Formula  Symmetry  Theory  Theoretical band gap [eV]
Pt2GeSn  Fdd2  LDA  0.00